Simulation summary

- Si-Si dimer bond cleavage by aqueous OH⁻ at Si(OH)-Si in the H-terminated nine-atom Si(100) cage cluster model of silicon, 3 further explicit waters, etchant at 1 mol/L, direct path with no adduct: r2SCAN-D4/SMD//B3LYP-D4 (remark: this method missed its lab check; a lower path may exist) Gibbs energy barrier at 25 °C (largest rise from the reactants or any minimum reached first) 66.7 kJ/mol, log10 of the Eyring rate per bond in s⁻¹ (25 °C, 1 mol/L of etchant) 1.1
- amorphous In-Ga oxide (In:Ga = 3:1), O atom (bonded to 2 In and 1 Ga; 3.29 Å from the defect) at an O vacancy (charge 0; the missing O was bonded to 1 In and 2 Ga; nearest metals Ga at 2.0 Å, In at 2.0 Å, Ga at 2.7 Å, Ga at 3.2 Å and In at 3.5 Å): r2SCAN (remark: not checked against measurements; a learned potential made the glass; with the core hole its sign may differ) initial-state O 1s binding-energy shift (relative to its element's mean in the defect-free film) -0.27 eV, initial-state O 1s binding-energy shift (relative to the same atom without the defect) 0.03 eV
- V₂AlC [P6₃/mmc], vacancy-mediated Co diffusion, on Al's site, paired with a vacancy of Al: r2SCAN (remark: not checked against measurements) solute-vacancy binding energy (positive if they attract) -0.07 eV
- an adlayer of ScCp on Al/Sc-terminated Al3Sc(111), 2.03 nm² cell: RPBE//rev-vdW-DF2 (remark: not checked against measurements; the surface itself rearranges; at best metastable in rev-vdW-DF2) mean formation energy per adsorbate (4.9 per nm², against Sc(s), CH4(g) and H2(g)) 5.86 eV
- a-InGaZnO (In:Ga:Zn = 4:2:3), O atom (bonded to 3 In and 1 Zn at 2.05 to 2.38 Å), defect-free, quenched sample 4: r2SCAN (remark: such values missed their lab check; a learned potential made the glass) quadrupole coupling C_Q of ¹⁷O 2.18 MHz, field-gradient asymmetry η 0.71
- α-quartz SiO₂ [P3₂21], O-site Se, net spin 2 μB at charge +2 and 1 μB at charge +1, in a metastable form at charge +2: HISS (remark: such values missed their lab check) vertical emission energy if radiative (electron capture at charge +2) 5.56 eV, vertical photoionization energy (hole release from charge +2) 3.41 eV
- TiI₄* + SiH₃* → TiI₃* + SiH₃I* on Ti₅Si₃(0001) (Si/Ti termination): RPBE//rev-vdW-DF2 (remark: its magnetic state may differ from rev-vdW-DF2's; the program warned about an electronic state) activation barrier from the separately adsorbed reactants 0.90 eV
- isolated neutral P–Ir atom pair, lowest electronic state found, head-on collision, by centre-of-mass energy: scalar-relativistic r2SCAN (remark: not checked against measurements) distance of closest approach (at 1000 eV) 0.580 Å, distance of closest approach (at 3000 eV) 0.4082 Å
- one Cl atom in Ru(0001) (substitutional site, top surface layer), Cl relaxes off the site: rev-vdW-DF2 (remark: this method missed its lab check on pure metals) substitution energy (Cl taken from gaseous HCl minus ½ H2, Ru returned to solid Ru) -0.24 eV, segregation energy (from the like site 4.2 Å deep, negative if this site is favored) -4.50 eV
- tetragonal (P42/nmc) Hf0.5Zr0.5O2 with La on 6.25% of the cation sites, Al on 6.25% of the cation sites and compensating vacancies on 3.12% of the O sites, stress-free, one quasi-random Hf14Zr14La2Al2O62 cell: HSE06 on r2SCAN+rVV10 geometries (remark: the same calculation in r2SCAN+rVV10 missed its lab check; the polar phase is strongly distorted; the tetragonal cell is distorted, and is tetragonal only on average) energy relative to the polar Pca21 phase -32.3 meV per formula unit
- the aqueous cleavage of the Si-O bond of Si(OSiH3)3-OH (a cluster model of SiO2) by F⁻ with NH4⁺, 3 further explicit waters, etchant at 1 mol/L, its parts already together, associative path: LC-ωPBE-D3(BJ)/SMD//B3LYP-D4 (remark: this method missed its lab check) Gibbs energy barrier at 25 °C (largest rise from the reactants or any minimum reached first) 75.3 kJ/mol, log10 of the Eyring rate per bond in s⁻¹ (25 °C, 1 mol/L of preassociated etchant) -0.4
- the reaction CH3CH(CH3)OH* → CH3C(CH3)OH* + H* on W(110): harmonic transition-state theory on RPBE//rev-vdW-DF2 log10 of the forward rate constant in s⁻¹ (200 °C) 1.4, log10 of the forward rate constant in s⁻¹ (300 °C) 3.3, log10 of the forward rate constant in s⁻¹ (400 °C) 4.6, log10 of the backward rate constant in s⁻¹ (300 °C, per site at unit coverages) 3.8, log10 of the reaction probability per collision from the gas (300 °C) -11.5